We ran rev-vdW-DF2 on SiH2Cl2 on clean Ru(10-10) (1.09 intact molecules per nm²) (remark: at best metastable, as a reacted form is lower in r2SCAN+rVV10) and found that its length of the shortest adsorbate-to-surface Cl-Ru bond is 2.55 Å.